With r²SCAN, we obtain for La₂PdGa (110) (space group P4/mmm) (10.3 Å film) a specific surface energy of 0.8 J/m2. With PET-MAD-S 1.6 (machine-learned potential), we obtain for Cs₅CuSb₂ (112̄0) (space group R3̄m) (15.9 Å film) a specific surface energy of 0.3 J/m2. With r2SCAN+D3(BJ), we obtain for a two-dimensional crystal of TiP₂S₆ (space group R3) (1 layer) a conduction band minimum below the vacuum level of 5.0 eV. Calculations on Hf₃Cu₄Ge₂ (space group P6̄2m) with r²SCAN yield a density of states within about 0.4 eV of the Fermi energy of 0.308 states/eV per atom. With PET-OMat-S (machine-learned potential), we obtain for TiRhCoSn (space group F4̄3m) (remark: not the ground state) a bulk elastic modulus of 169 GPa. Calculations on Sr2Pd3Au3Ga2 (space group C2/m) with GGA-PBEsol (remark: doubtful: two programs disagree under PBEsol) yield a real refractive index (589 nm) of 1.898 and a real refractive index (193 nm) of 1.316. With HSE, we obtain for Hf₆InN (112̄0) (space group R3̄) (8.4 Å film) a calculated bandgap energy of 0.0 eV. Calculations on Ba₃Sr₃Mg₂ (space group Immm) with GGA-PBEsol yield a min. optical phonon freq. at Γ (imag. as negative) of 46.49 cm-1. With GW (G0W0@r2SCAN), we obtain for BaCu₂O₂ (space group I4₁/amd) a calculated width of the largest electronic gap close to EF of 2.014 eV and a calculated E_LUMO − E_HOMO of 2.014 eV. Calculations on a Zn atom occupying a Ga lattice site (Zn_Ga) (site 2 of 2) in SrPd₂Ga (space group C2/m) (1 in 9) with r2SCAN+SOC yield a density of states within about 0.4 eV of the Fermi energy of 0.377 states/eV per atom. With HISS, we obtain for Hf substituting for Zr (13-fold site) in Zr6ZnN (space group P-1) (1 in 18) a density of states within about 0.4 eV of the Fermi energy of 0.555 states/eV per atom. With r²SCAN, we obtain for a (001)-oriented film of YRuSn₂ (about 11 Å thick (on the ordered crystal's own axes), with In for the outermost Sn) a density of states within about 0.2 eV of the Fermi energy of 0.606 states/eV per atom.